Computed values

MS2 predicts that a platinum-on-sodium substitution in thenardite (Na2SO4) [Fddd] (substituted fraction x = 1/8) (remark: doubtful: it includes the strain energy of another functional's geometry) has a substitution energy E_sub of 6.7 eV.
In the lab, SrF2 (fluorite, Fm-3m) shows a surface energy of 0.356 J/m² (controlled cleavage). PBE predicts that a (110) slab of fluorite-type SrF2 (8.0 Å thick layer) has a surface energy per unit area of 0.7 J/m².
PET-OMat-S (machine-learned potential) predicts that GaAl3Sb2As2 [Fmm2] has an incompressibility of 55 GPa.
r2SCAN+D3(BJ) gives a niobium-on-tungsten substitution (next to 3 S and 3 Te) in W2S2SeTe [P3m1] (substituted fraction x = 1/8) a calculated E_gap (HOMO-LUMO) of 0.000 eV.